Calculated properties

Calculations on P diffusion along the Σ5 (001) twist grain boundary in fcc Ir with PBEsol (remark: the same calculation in r2SCAN missed its lab check) yield an excess energy of P on a substitutional site over the most favorable P configuration there of 0.00 eV, an energy of the P–vacancy pair on the Ir lattice sites above the P ground-state configuration there of 0.80 eV and an energy of interstitial or interstitialcy P above the most favourable P configuration there of 0.38 eV. Calculations on P diffusion along the coincidence interface of Mo(001) with TiN(001) (matched at 8:9 surface cells, rotated by 45°, TiN strained by -0.7% and -0.7%) with r2SCAN (remark: this method missed its lab check; an idealized interface) yield an excess energy of P on a substitutional site over the most favorable P configuration there of 0.00 eV, an energy of the P–vacancy pair on the Mo lattice sites above the P ground-state configuration there of 0.64 eV and an energy of interstitial or interstitialcy P above the most favourable P configuration there of 1.19 eV.